Relaxed structures from a DFT study of the etch step (*O)2SiF2 + CH3F(g) → (*O)SiF3 + *OCH3 (CH3F breaking the Si-O back bond; once the site has reacted with 1 HF) on amorphous SiO2 with 4.1 F per nm²

They can include metastable forms, forms that only their symmetry keeps from distorting, and reference structures, such as a clean host or a free molecule. Many lattices were held, and may come from another functional. Learned potentials proposed many of the starting structures, and made any amorphous part.

A slab (1 C, 8 F, 10 H, 54 O and 29 Si atoms), relaxed in r2SCAN+rVV10 with the first 34 atoms held:
102
Lattice="12.0481 0 0 -0.1842 12.0409 0 0 0 25" pbc="T T F"
H 6.495 8.504 6
H 1.397 2.37 6.221
H 5.891 4.253 6.189
H 11.44 11.547 6.235
O 0.269 11.591 6.618
O 0.771 2.226 6.933
O 8.161 3.645 7.092
H 10.633 4.226 7.212
Si 6.606 3.958 7.436
Si 6.571 8.685 7.449
Si 0.771 0.764 7.654
O 7.192 10.182 7.744
H 2.94 4.14 7.884
Si 9.444 3.98 8.027
O 5.941 2.668 8.148
O 7.549 7.546 8.092
O 5.076 8.57 8.086
O 2.237 0.405 8.21
O 6.488 5.182 8.481
O 9.145 0.083 8.704
O 11.695 0.874 8.784
O 9.067 5.368 8.81
O 3.884 10.753 8.875
O 9.703 2.679 8.951
Si 7.654 6.183 8.968
Si 7.948 10.878 9.001
Si 3.326 0.06 9.347
Si 10.2 1.178 9.301
Si 4.285 9.267 9.312
O 8.806 9.659 9.647
O 2.968 8.441 9.835
O 6.863 11.426 10.101
O 5.329 9.28 10.562
O 2.308 11.819 10.685
Si 2.961 4.258 9.354
O 2.96 5.857 9.503
O 4.486 1.147 9.644
Si 5.354 2.511 9.642
O 4.341 3.711 10.005
O 1.736 3.547 10.179
O 7.329 6.474 10.524
O 6.666 2.656 10.586
Si 2.861 7.02 10.589
O 10.252 1.046 10.907
Si 9.23 9.515 11.213
O 1.45 6.8 11.36
O 10.775 9.881 11.421
O 4.165 7.03 11.568
Si 1.271 3.24 11.716
Si 7.129 11.552 11.709
O 11.703 3.104 11.761
O 8.982 8.029 11.779
Si 7.549 2.561 11.934
O 9.053 3.158 11.901
Si 4.983 8.401 11.921
Si 10.385 2.206 12.042
Si 7.668 7.107 11.962
Si 2.029 0.256 12.148
O 8.314 10.531 12.08
O 7.749 0.98 12.201
O 1.952 1.872 12.264
O 0.345 11.745 12.292
F 4.603 1.978 12.485
O 6.417 7.981 12.534
O 1.709 4.514 12.647
Si 11.613 10.4 12.694
O 5.88 11.251 12.71
Si 1.23 6.059 12.79
O 4 9.228 12.897
O 8.001 5.954 13.034
O 0.572 9.199 13.092
O 6.712 3.214 13.168
O 2.76 11.578 13.283
O 11.745 6.09 13.353
O 10.441 1.493 13.481
Si 5.4 2.495 13.767
O 2.023 7.032 13.84
O 10.66 10.879 13.918
Si 3.395 10.256 13.988
Si 1.266 8.403 14.329
Si 5.795 11.636 14.293
F 4.44 3.469 14.512
Si 8.485 5.753 14.546
Si 10.784 0.339 14.563
O 5.755 1.158 14.59
F 8.972 4.269 14.735
Si 11.314 6.532 14.868
O 9.719 6.727 14.921
O 2.346 9.444 14.93
O 4.604 10.772 14.933
F 7.148 11.22 15.007
F 0.165 0.685 15.143
O 0.061 7.888 15.296
F 7.313 6.051 15.539
H 8.76 11.888 15.7
O 9.753 0.363 15.792
F 11.721 5.386 15.869
H 8.223 2.226 16.045
F 6.528 3.346 16.06
C 7.482 2.588 16.755
H 6.967 1.759 17.243
H 7.949 3.239 17.494

A slab (1 C, 8 F, 10 H, 54 O and 29 Si atoms), relaxed in r2SCAN+rVV10 with the first 34 atoms held:
102
Lattice="12.0481 0 0 -0.1842 12.0409 0 0 0 25" pbc="T T F"
H 6.495 8.504 6
H 1.397 2.37 6.221
H 5.891 4.253 6.189
H 11.44 11.547 6.235
O 0.269 11.591 6.618
O 0.771 2.226 6.933
O 8.161 3.645 7.092
H 10.633 4.226 7.212
Si 6.606 3.958 7.436
Si 6.571 8.685 7.449
Si 0.771 0.764 7.654
O 7.192 10.182 7.744
H 2.94 4.14 7.884
Si 9.444 3.98 8.027
O 5.941 2.668 8.148
O 7.549 7.546 8.092
O 5.076 8.57 8.086
O 2.237 0.405 8.21
O 6.488 5.182 8.481
O 9.145 0.083 8.704
O 11.695 0.874 8.784
O 9.067 5.368 8.81
O 3.884 10.753 8.875
O 9.703 2.679 8.951
Si 7.654 6.183 8.968
Si 7.948 10.878 9.001
Si 3.326 0.06 9.347
Si 10.2 1.178 9.301
Si 4.285 9.267 9.312
O 8.806 9.659 9.647
O 2.968 8.441 9.835
O 6.863 11.426 10.101
O 5.329 9.28 10.562
O 2.308 11.819 10.685
Si 2.947 4.268 9.351
O 2.975 5.866 9.496
Si 5.341 2.514 9.638
O 4.485 1.144 9.655
O 4.316 3.699 10.008
O 1.713 3.577 10.176
O 7.34 6.481 10.523
O 6.602 2.664 10.64
Si 2.867 7.022 10.59
O 10.258 1.03 10.903
Si 9.256 9.527 11.204
O 1.454 6.79 11.353
O 10.807 9.887 11.385
O 4.166 7.044 11.569
Si 1.262 3.245 11.712
Si 7.149 11.56 11.71
O 11.7 3.083 11.765
O 8.999 8.046 11.778
Si 7.55 2.565 11.947
O 9.059 3.151 11.864
Si 4.993 8.406 11.924
Si 10.378 2.19 12.038
Si 7.689 7.119 11.959
Si 2.038 0.267 12.147
O 8.359 10.561 12.066
O 7.759 0.991 12.177
O 1.982 1.887 12.235
O 0.348 11.772 12.302
O 6.431 7.98 12.531
O 1.68 4.512 12.66
Si 11.633 10.407 12.668
Si 1.223 6.066 12.788
O 5.942 11.232 12.753
O 4.031 9.246 12.907
O 8.041 5.962 13.019
F 4.515 2.119 13.084
F 4.597 4.66 13.083
O 0.604 9.213 13.055
O 6.805 3.308 13.178
O 11.734 6.116 13.345
O 2.767 11.59 13.276
O 10.424 1.475 13.474
Si 5.28 3.37 13.653
O 2.02 7.039 13.837
O 10.66 10.845 13.888
Si 3.417 10.284 13.989
Si 1.276 8.425 14.308
Si 5.994 11.38 14.376
Si 10.671 0.29 14.546
Si 8.562 5.671 14.502
F 9.15 4.215 14.598
O 6.451 0.845 14.86
Si 11.325 6.556 14.867
O 2.355 9.461 14.916
F 7.17 10.462 14.942
O 9.722 6.703 14.95
O 4.61 10.791 14.952
F 5.144 3.433 15.207
F 12.023 0.66 15.277
O 0.052 7.93 15.269
F 7.356 5.769 15.502
O 9.486 0.228 15.629
H 8.729 11.496 15.578
F 11.776 5.424 15.865
C 6.601 1.156 16.261
H 7.288 1.997 16.338
H 5.629 1.423 16.677
H 7.019 0.31 16.813

A slab (1 C, 8 F, 10 H, 54 O and 29 Si atoms), relaxed in r2SCAN+rVV10 with the first 34 atoms held:
102
Lattice="12.0481 0 0 -0.1842 12.0409 0 0 0 25" pbc="T T F"
H 6.495 8.504 6
H 1.397 2.37 6.221
H 5.891 4.253 6.189
H 11.44 11.547 6.235
O 0.269 11.591 6.618
O 0.771 2.226 6.933
O 8.161 3.645 7.092
H 10.633 4.226 7.212
Si 6.606 3.958 7.436
Si 6.571 8.685 7.449
Si 0.771 0.764 7.654
O 7.192 10.182 7.744
H 2.94 4.14 7.884
Si 9.444 3.98 8.027
O 5.941 2.668 8.148
O 7.549 7.546 8.092
O 5.076 8.57 8.086
O 2.237 0.405 8.21
O 6.488 5.182 8.481
O 9.145 0.083 8.704
O 11.695 0.874 8.784
O 9.067 5.368 8.81
O 3.884 10.753 8.875
O 9.703 2.679 8.951
Si 7.654 6.183 8.968
Si 7.948 10.878 9.001
Si 3.326 0.06 9.347
Si 10.2 1.178 9.301
Si 4.285 9.267 9.312
O 8.806 9.659 9.647
O 2.968 8.441 9.835
O 6.863 11.426 10.101
O 5.329 9.28 10.562
O 2.308 11.819 10.685
Si 2.958 4.267 9.351
O 2.987 5.866 9.488
Si 5.348 2.512 9.641
O 4.485 1.145 9.661
O 4.327 3.7 10.008
O 1.723 3.579 10.176
O 7.336 6.467 10.526
O 6.62 2.634 10.633
Si 2.872 7.019 10.582
O 10.257 1.051 10.906
Si 9.238 9.511 11.21
O 1.451 6.792 11.331
O 10.774 9.918 11.417
O 4.167 7.038 11.568
Si 1.283 3.252 11.718
Si 7.136 11.54 11.706
O 11.716 3.087 11.771
O 9.006 8.018 11.763
O 9.036 3.153 11.901
Si 4.994 8.401 11.924
Si 10.379 2.21 12.044
Si 7.534 2.532 11.961
Si 7.682 7.108 11.961
Si 2.037 0.276 12.144
O 8.301 10.502 12.082
O 7.79 0.956 12.186
O 2.026 1.898 12.233
O 0.344 11.797 12.304
O 6.437 7.995 12.523
O 1.705 4.527 12.654
Si 11.606 10.447 12.693
O 5.883 11.267 12.711
Si 1.227 6.075 12.77
O 4.032 9.239 12.912
O 8.009 5.97 13.051
O 0.575 9.25 13.079
O 6.702 3.156 13.197
O 11.741 6.117 13.327
O 2.775 11.595 13.266
O 10.433 1.513 13.486
O 2.017 7.068 13.804
O 10.644 10.907 13.915
Si 3.415 10.284 13.982
F 4.278 2.724 14.055
F 4.858 5.539 14.251
Si 1.267 8.438 14.304
Si 5.897 11.551 14.319
Si 5.803 2.608 14.408
Si 10.712 0.356 14.583
Si 8.451 5.824 14.584
O 6.133 1.06 14.703
F 8.799 4.318 14.862
Si 11.33 6.549 14.85
O 9.739 6.733 14.927
O 2.359 9.464 14.914
O 4.606 10.823 14.936
F 7.191 10.887 14.952
F 0.062 0.701 15.235
O 0.067 7.913 15.273
C 4.341 5.913 15.498
H 4.235 6.999 15.511
H 3.368 5.434 15.621
F 7.306 6.277 15.553
O 9.608 0.369 15.742
F 6.095 3.416 15.715
H 8.678 11.806 15.668
F 11.767 5.401 15.836
H 5.035 5.585 16.269

A slab (1 C, 8 F, 10 H, 54 O and 29 Si atoms), relaxed in r2SCAN+rVV10 with the first 34 atoms held:
102
Lattice="12.0481 0 0 -0.1842 12.0409 0 0 0 25" pbc="T T F"
H 6.495 8.504 6
H 1.397 2.37 6.221
H 5.891 4.253 6.189
H 11.44 11.547 6.235
O 0.269 11.591 6.618
O 0.771 2.226 6.933
O 8.161 3.645 7.092
H 10.633 4.226 7.212
Si 6.606 3.958 7.436
Si 6.571 8.685 7.449
Si 0.771 0.764 7.654
O 7.192 10.182 7.744
H 2.94 4.14 7.884
Si 9.444 3.98 8.027
O 5.941 2.668 8.148
O 7.549 7.546 8.092
O 5.076 8.57 8.086
O 2.237 0.405 8.21
O 6.488 5.182 8.481
O 9.145 0.083 8.704
O 11.695 0.874 8.784
O 9.067 5.368 8.81
O 3.884 10.753 8.875
O 9.703 2.679 8.951
Si 7.654 6.183 8.968
Si 7.948 10.878 9.001
Si 3.326 0.06 9.347
Si 10.2 1.178 9.301
Si 4.285 9.267 9.312
O 8.806 9.659 9.647
O 2.968 8.441 9.835
O 6.863 11.426 10.101
O 5.329 9.28 10.562
O 2.308 11.819 10.685
Si 2.962 4.266 9.351
O 2.991 5.865 9.493
Si 5.348 2.51 9.638
O 4.484 1.145 9.66
O 4.333 3.702 10.01
O 1.729 3.57 10.171
O 7.331 6.465 10.525
O 6.627 2.623 10.621
Si 2.859 7.02 10.584
O 10.253 1.045 10.906
Si 9.228 9.518 11.217
O 1.432 6.79 11.319
O 10.763 9.917 11.441
O 4.153 7.038 11.579
Si 1.283 3.25 11.713
Si 7.126 11.553 11.708
O 11.717 3.085 11.755
O 8.993 8.023 11.765
Si 7.545 2.542 11.947
O 9.046 3.158 11.883
Si 4.985 8.404 11.923
Si 10.384 2.209 12.037
Si 7.678 7.106 11.959
Si 2.032 0.27 12.145
O 8.279 10.502 12.086
O 7.783 0.968 12.204
O 2.016 1.892 12.232
O 0.345 11.778 12.306
O 6.422 7.976 12.528
O 1.695 4.532 12.64
Si 11.602 10.435 12.718
O 5.852 11.306 12.693
Si 1.207 6.078 12.764
O 4.029 9.245 12.909
O 8.01 5.963 13.044
O 0.558 9.235 13.117
O 6.721 3.213 13.164
O 11.726 6.112 13.333
O 2.781 11.601 13.266
O 10.43 1.522 13.484
F 4.221 3.028 13.811
O 2.015 7.065 13.784
O 10.641 10.923 13.93
Si 3.408 10.282 13.985
Si 5.687 2.741 14.294
Si 1.273 8.418 14.339
Si 5.817 11.659 14.286
Si 10.759 0.38 14.586
O 5.849 1.179 14.608
Si 8.437 5.833 14.585
F 8.762 4.33 14.897
Si 11.319 6.535 14.863
O 9.723 6.737 14.936
O 2.357 9.47 14.917
O 4.61 10.821 14.929
F 7.172 11.178 14.952
H 4.213 6.466 15.113
F 0.144 0.723 15.157
O 0.066 7.887 15.294
F 7.245 6.295 15.497
F 5.925 3.573 15.598
H 8.728 11.961 15.739
O 9.727 0.426 15.808
F 11.727 5.366 15.832
C 4.175 6.855 16.133
H 4.684 7.819 16.195
F 2.836 7.037 16.486
H 4.623 6.144 16.828

A slab (1 C, 8 F, 10 H, 54 O and 29 Si atoms), relaxed in r2SCAN+rVV10 with the first 34 atoms held:
102
Lattice="12.0481 0 0 -0.1842 12.0409 0 0 0 25" pbc="T T F"
H 6.495 8.504 6
H 1.397 2.37 6.221
H 5.891 4.253 6.189
H 11.44 11.547 6.235
O 0.269 11.591 6.618
O 0.771 2.226 6.933
O 8.161 3.645 7.092
H 10.633 4.226 7.212
Si 6.606 3.958 7.436
Si 6.571 8.685 7.449
Si 0.771 0.764 7.654
O 7.192 10.182 7.744
H 2.94 4.14 7.884
Si 9.444 3.98 8.027
O 5.941 2.668 8.148
O 7.549 7.546 8.092
O 5.076 8.57 8.086
O 2.237 0.405 8.21
O 6.488 5.182 8.481
O 9.145 0.083 8.704
O 11.695 0.874 8.784
O 9.067 5.368 8.81
O 3.884 10.753 8.875
O 9.703 2.679 8.951
Si 7.654 6.183 8.968
Si 7.948 10.878 9.001
Si 3.326 0.06 9.347
Si 10.2 1.178 9.301
Si 4.285 9.267 9.312
O 8.806 9.659 9.647
O 2.968 8.441 9.835
O 6.863 11.426 10.101
O 5.329 9.28 10.562
O 2.308 11.819 10.685
Si 2.946 4.266 9.349
O 2.966 5.865 9.491
O 4.483 1.149 9.659
Si 5.348 2.518 9.651
O 4.319 3.707 10.002
O 1.714 3.574 10.177
O 7.338 6.453 10.532
Si 2.858 7.021 10.582
O 6.578 2.657 10.7
O 10.257 1.045 10.905
Si 9.261 9.505 11.2
O 1.438 6.804 11.335
O 10.803 9.898 11.399
O 4.163 7.034 11.561
Si 1.267 3.25 11.718
O 9.008 8.014 11.745
Si 7.149 11.513 11.704
O 11.704 3.082 11.77
O 9.021 3.138 11.913
Si 4.983 8.408 11.916
Si 10.367 2.201 12.045
Si 7.52 2.511 12.013
Si 7.679 7.117 11.958
Si 2.043 0.277 12.148
O 8.342 10.505 12.072
O 7.784 0.932 12.175
O 2.024 1.902 12.239
O 0.353 11.787 12.314
O 6.425 8.003 12.51
O 1.676 4.537 12.65
Si 11.617 10.432 12.687
O 5.917 11.174 12.71
Si 1.196 6.087 12.771
O 3.995 9.23 12.89
O 7.985 6.031 13.109
O 0.582 9.235 13.083
O 6.765 3.07 13.324
O 11.717 6.151 13.333
O 2.788 11.602 13.27
O 10.433 1.5 13.485
H 4.135 5.63 13.598
O 2.015 7.058 13.807
O 10.635 10.88 13.894
Si 3.413 10.28 13.978
Si 1.277 8.436 14.316
Si 5.96 11.407 14.326
F 4.467 2.701 14.471
Si 10.667 0.321 14.569
Si 6.019 2.48 14.626
C 4.456 5.794 14.623
O 6.288 0.895 14.723
Si 8.302 6.221 14.679
F 5.686 5.144 14.788
Si 11.283 6.61 14.846
H 4.61 6.856 14.822
O 9.725 6.952 14.878
O 2.361 9.467 14.918
F 7.207 10.64 14.931
O 4.622 10.761 14.932
F -0.009 0.665 15.275
H 3.746 5.364 15.33
O 0.097 7.916 15.301
F 8.379 4.815 15.357
F 7.261 7.16 15.381
H 8.673 11.643 15.65
O 9.496 0.323 15.66
F 11.6 5.423 15.829
F 6.508 3.047 15.993

A slab (1 C, 8 F, 10 H, 54 O and 29 Si atoms), relaxed in r2SCAN+rVV10 with the first 34 atoms held:
102
Lattice="12.0481 0 0 -0.1842 12.0409 0 0 0 25" pbc="T T F"
H 6.495 8.504 6
H 1.397 2.37 6.221
H 5.891 4.253 6.189
H 11.44 11.547 6.235
O 0.269 11.591 6.618
O 0.771 2.226 6.933
O 8.161 3.645 7.092
H 10.633 4.226 7.212
Si 6.606 3.958 7.436
Si 6.571 8.685 7.449
Si 0.771 0.764 7.654
O 7.192 10.182 7.744
H 2.94 4.14 7.884
Si 9.444 3.98 8.027
O 5.941 2.668 8.148
O 7.549 7.546 8.092
O 5.076 8.57 8.086
O 2.237 0.405 8.21
O 6.488 5.182 8.481
O 9.145 0.083 8.704
O 11.695 0.874 8.784
O 9.067 5.368 8.81
O 3.884 10.753 8.875
O 9.703 2.679 8.951
Si 7.654 6.183 8.968
Si 7.948 10.878 9.001
Si 3.326 0.06 9.347
Si 10.2 1.178 9.301
Si 4.285 9.267 9.312
O 8.806 9.659 9.647
O 2.968 8.441 9.835
O 6.863 11.426 10.101
O 5.329 9.28 10.562
O 2.308 11.819 10.685
Si 2.963 4.26 9.352
O 2.969 5.86 9.494
O 4.485 1.147 9.648
Si 5.353 2.511 9.642
O 4.34 3.71 10.005
O 1.737 3.551 10.174
O 7.326 6.472 10.522
O 6.656 2.651 10.598
Si 2.863 7.018 10.584
O 10.254 1.047 10.906
Si 9.228 9.511 11.213
O 1.45 6.793 11.347
O 10.771 9.884 11.419
O 4.165 7.029 11.566
O 11.702 3.112 11.747
Si 1.271 3.242 11.711
Si 7.13 11.55 11.709
O 8.983 8.023 11.773
Si 7.552 2.558 11.938
O 9.054 3.161 11.891
Si 4.984 8.4 11.92
Si 10.388 2.212 12.036
Si 7.669 7.102 11.961
Si 2.025 0.257 12.146
O 8.306 10.52 12.081
O 7.76 0.976 12.197
O 1.947 1.873 12.258
O 0.341 11.748 12.285
O 6.419 7.977 12.532
F 4.578 1.996 12.569
O 1.711 4.515 12.643
Si 11.606 10.406 12.692
O 5.879 11.259 12.713
Si 1.228 6.06 12.78
O 4.006 9.232 12.895
O 8.002 5.945 13.028
O 0.567 9.206 13.087
O 6.727 3.207 13.18
O 11.741 6.094 13.335
O 2.755 11.578 13.28
O 10.451 1.505 13.475
Si 5.436 2.487 13.818
O 2.021 7.036 13.826
O 10.65 10.89 13.912
Si 3.394 10.259 13.985
Si 1.263 8.405 14.321
Si 5.811 11.62 14.302
Si 8.483 5.748 14.544
Si 10.772 0.348 14.56
O 5.821 1.145 14.621
F 4.532 3.46 14.63
F 8.969 4.267 14.745
Si 11.313 6.529 14.853
O 9.718 6.725 14.909
O 2.344 9.442 14.923
O 4.6 10.779 14.933
F 7.155 11.157 15.003
F 0.151 0.683 15.154
O 0.057 7.886 15.285
F 7.309 6.067 15.527
H 8.735 11.907 15.686
O 9.728 0.382 15.778
F 11.725 5.377 15.844
F 6.684 3.344 16.159
H 8.421 2.374 16.57
C 7.489 2.643 17.066
H 6.946 1.75 17.381
H 7.674 3.296 17.92

A slab (1 C, 8 F, 10 H, 54 O and 29 Si atoms), relaxed in r2SCAN+rVV10 with the first 34 atoms held:
102
Lattice="12.0481 0 0 -0.1842 12.0409 0 0 0 25" pbc="T T F"
H 6.495 8.504 6
H 1.397 2.37 6.221
H 5.891 4.253 6.189
H 11.44 11.547 6.235
O 0.269 11.591 6.618
O 0.771 2.226 6.933
O 8.161 3.645 7.092
H 10.633 4.226 7.212
Si 6.606 3.958 7.436
Si 6.571 8.685 7.449
Si 0.771 0.764 7.654
O 7.192 10.182 7.744
H 2.94 4.14 7.884
Si 9.444 3.98 8.027
O 5.941 2.668 8.148
O 7.549 7.546 8.092
O 5.076 8.57 8.086
O 2.237 0.405 8.21
O 6.488 5.182 8.481
O 9.145 0.083 8.704
O 11.695 0.874 8.784
O 9.067 5.368 8.81
O 3.884 10.753 8.875
O 9.703 2.679 8.951
Si 7.654 6.183 8.968
Si 7.948 10.878 9.001
Si 3.326 0.06 9.347
Si 10.2 1.178 9.301
Si 4.285 9.267 9.312
O 8.806 9.659 9.647
O 2.968 8.441 9.835
O 6.863 11.426 10.101
O 5.329 9.28 10.562
O 2.308 11.819 10.685
Si 2.95 4.272 9.35
O 2.98 5.869 9.496
Si 5.34 2.515 9.637
O 4.484 1.146 9.657
O 4.318 3.701 10.01
O 1.715 3.581 10.17
O 7.342 6.479 10.523
O 6.601 2.656 10.639
Si 2.864 7.024 10.591
O 10.247 1.035 10.902
Si 9.267 9.528 11.202
O 1.446 6.795 11.345
O 10.814 9.896 11.388
O 4.159 7.043 11.578
O 11.705 3.083 11.748
Si 1.268 3.252 11.708
Si 7.155 11.55 11.711
O 9.002 8.047 11.774
O 9.045 3.148 11.873
Si 4.991 8.406 11.925
Si 10.378 2.199 12.032
Si 7.537 2.556 11.952
Si 7.691 7.122 11.957
Si 2.036 0.277 12.144
O 8.379 10.57 12.06
O 7.74 0.984 12.197
O 2.012 1.901 12.229
O 0.342 11.797 12.296
O 6.428 7.977 12.524
O 1.675 4.524 12.653
Si 11.622 10.435 12.678
Si 1.215 6.076 12.783
O 5.968 11.188 12.761
O 4.034 9.252 12.912
O 8.04 5.964 13.019
O 0.594 9.241 13.067
O 6.775 3.276 13.184
O 11.726 6.125 13.339
O 2.757 11.591 13.272
F 4.541 4.569 13.439
O 10.444 1.496 13.468
F 4.534 2.022 13.548
O 2.011 7.055 13.826
Si 5.354 3.316 13.905
O 10.645 10.88 13.888
Si 3.406 10.29 13.988
Si 1.267 8.437 14.31
Si 6.064 11.147 14.387
Si 8.535 5.707 14.518
Si 10.656 0.32 14.562
F 9.07 4.234 14.654
F 7.066 10.006 14.811
Si 11.32 6.561 14.864
O 9.72 6.714 14.95
O 2.351 9.467 14.919
O 6.774 0.503 15.036
O 4.597 10.803 14.952
H 8.567 0.444 15.303
F 12.012 0.628 15.314
O 0.049 7.933 15.271
F 5.519 3.394 15.457
F 7.322 5.87 15.499
O 9.473 0.326 15.637
F 11.773 5.42 15.851
C 6.503 0.742 16.447
H 5.43 0.858 16.6
H 7.02 1.66 16.717
H 6.703 11.956 17.049

A slab (1 C, 8 F, 10 H, 54 O and 29 Si atoms), relaxed in r2SCAN+rVV10 with the first 34 atoms held:
102
Lattice="12.0481 0 0 -0.1842 12.0409 0 0 0 25" pbc="T T F"
H 6.495 8.504 6
H 1.397 2.37 6.221
H 5.891 4.253 6.189
H 11.44 11.547 6.235
O 0.269 11.591 6.618
O 0.771 2.226 6.933
O 8.161 3.645 7.092
H 10.633 4.226 7.212
Si 6.606 3.958 7.436
Si 6.571 8.685 7.449
Si 0.771 0.764 7.654
O 7.192 10.182 7.744
H 2.94 4.14 7.884
Si 9.444 3.98 8.027
O 5.941 2.668 8.148
O 7.549 7.546 8.092
O 5.076 8.57 8.086
O 2.237 0.405 8.21
O 6.488 5.182 8.481
O 9.145 0.083 8.704
O 11.695 0.874 8.784
O 9.067 5.368 8.81
O 3.884 10.753 8.875
O 9.703 2.679 8.951
Si 7.654 6.183 8.968
Si 7.948 10.878 9.001
Si 3.326 0.06 9.347
Si 10.2 1.178 9.301
Si 4.285 9.267 9.312
O 8.806 9.659 9.647
O 2.968 8.441 9.835
O 6.863 11.426 10.101
O 5.329 9.28 10.562
O 2.308 11.819 10.685
Si 2.948 4.269 9.351
O 2.977 5.867 9.496
Si 5.341 2.513 9.638
O 4.486 1.144 9.655
O 4.316 3.698 10.007
O 1.713 3.578 10.174
O 7.338 6.481 10.523
O 6.602 2.663 10.641
Si 2.867 7.022 10.59
O 10.258 1.03 10.902
Si 9.255 9.525 11.203
O 1.454 6.789 11.352
O 10.807 9.885 11.382
O 4.165 7.047 11.571
Si 1.26 3.246 11.71
Si 7.15 11.559 11.711
O 11.699 3.085 11.76
O 8.999 8.043 11.777
Si 7.552 2.563 11.947
O 9.06 3.151 11.865
Si 4.992 8.408 11.925
Si 10.379 2.19 12.037
Si 7.687 7.119 11.958
Si 2.036 0.268 12.146
O 8.357 10.557 12.066
O 7.764 0.989 12.177
O 1.978 1.888 12.234
O 0.347 11.771 12.297
O 6.43 7.982 12.531
O 1.678 4.513 12.66
Si 11.634 10.405 12.664
Si 1.222 6.066 12.787
O 5.942 11.236 12.754
O 4.03 9.25 12.906
F 4.603 4.66 13.047
O 8.034 5.961 13.019
O 0.607 9.212 13.05
F 4.515 2.12 13.056
O 6.806 3.304 13.18
O 11.732 6.119 13.34
O 2.764 11.592 13.276
O 10.43 1.474 13.473
Si 5.275 3.371 13.632
O 2.019 7.039 13.836
O 10.66 10.843 13.883
Si 3.415 10.286 13.989
Si 1.276 8.425 14.306
Si 5.99 11.39 14.377
Si 10.669 0.286 14.544
Si 8.558 5.673 14.501
F 9.149 4.218 14.599
O 6.439 0.858 14.855
Si 11.322 6.558 14.862
O 9.719 6.708 14.943
O 2.353 9.462 14.914
F 7.171 10.481 14.949
O 4.608 10.793 14.952
F 5.118 3.441 15.184
F 12.018 0.654 15.281
O 0.049 7.932 15.264
F 7.356 5.768 15.504
O 9.48 0.221 15.621
H 8.712 11.497 15.55
F 11.77 5.423 15.857
C 6.59 1.193 16.251
H 7.184 2.103 16.303
H 5.606 1.363 16.691
H 7.112 0.402 16.793

A slab (1 C, 8 F, 10 H, 54 O and 29 Si atoms), relaxed in r2SCAN+rVV10 with the first 34 atoms held:
102
Lattice="12.0481 0 0 -0.1842 12.0409 0 0 0 25" pbc="T T F"
H 6.495 8.504 6
H 1.397 2.37 6.221
H 5.891 4.253 6.189
H 11.44 11.547 6.235
O 0.269 11.591 6.618
O 0.771 2.226 6.933
O 8.161 3.645 7.092
H 10.633 4.226 7.212
Si 6.606 3.958 7.436
Si 6.571 8.685 7.449
Si 0.771 0.764 7.654
O 7.192 10.182 7.744
H 2.94 4.14 7.884
Si 9.444 3.98 8.027
O 5.941 2.668 8.148
O 7.549 7.546 8.092
O 5.076 8.57 8.086
O 2.237 0.405 8.21
O 6.488 5.182 8.481
O 9.145 0.083 8.704
O 11.695 0.874 8.784
O 9.067 5.368 8.81
O 3.884 10.753 8.875
O 9.703 2.679 8.951
Si 7.654 6.183 8.968
Si 7.948 10.878 9.001
Si 3.326 0.06 9.347
Si 10.2 1.178 9.301
Si 4.285 9.267 9.312
O 8.806 9.659 9.647
O 2.968 8.441 9.835
O 6.863 11.426 10.101
O 5.329 9.28 10.562
O 2.308 11.819 10.685
Si 2.946 4.27 9.351
O 2.977 5.868 9.493
Si 5.34 2.515 9.638
O 4.485 1.145 9.656
O 4.314 3.699 10.009
O 1.71 3.58 10.174
O 7.341 6.481 10.523
O 6.598 2.665 10.643
Si 2.869 7.022 10.589
O 10.259 1.032 10.903
Si 9.258 9.528 11.203
O 1.458 6.787 11.352
O 10.81 9.886 11.38
O 4.169 7.045 11.567
Si 1.263 3.246 11.712
Si 7.15 11.56 11.711
O 11.701 3.083 11.769
O 9.001 8.046 11.777
O 9.056 3.149 11.865
Si 4.995 8.406 11.925
Si 10.377 2.191 12.039
Si 7.546 2.566 11.951
Si 7.691 7.119 11.959
Si 2.038 0.267 12.146
O 8.362 10.563 12.065
O 7.755 0.992 12.179
O 1.985 1.886 12.229
O 0.35 11.771 12.301
O 6.433 7.981 12.53
O 1.69 4.511 12.659
Si 11.635 10.404 12.664
Si 1.231 6.064 12.788
O 5.944 11.231 12.754
O 4.032 9.248 12.907
O 8.045 5.961 13.018
O 0.608 9.21 13.048
F 4.459 2.223 13.211
O 6.805 3.312 13.182
F 4.657 4.757 13.192
O 11.742 6.113 13.343
O 2.772 11.593 13.273
O 10.421 1.472 13.473
Si 5.31 3.438 13.729
O 2.025 7.04 13.836
O 10.661 10.841 13.884
Si 3.419 10.286 13.988
Si 1.28 8.426 14.305
Si 5.997 11.38 14.378
Si 10.673 0.285 14.543
Si 8.58 5.658 14.493
F 9.186 4.208 14.571
O 6.458 0.844 14.864
Si 11.334 6.553 14.866
O 9.731 6.698 14.947
O 2.354 9.466 14.913
F 7.172 10.461 14.944
O 4.611 10.794 14.952
F 12.029 0.657 15.268
F 5.258 3.506 15.288
O 0.056 7.932 15.265
F 7.38 5.73 15.502
O 9.494 0.22 15.632
H 8.734 11.489 15.576
F 11.793 5.423 15.861
C 6.59 1.149 16.269
H 7.222 2.031 16.353
H 5.605 1.352 16.69
H 7.063 0.325 16.81
